At the PBEsol level, InAuCuSb (P3m1) shows an intrinsic resistivity at 300 K of 10 μΩ-cm.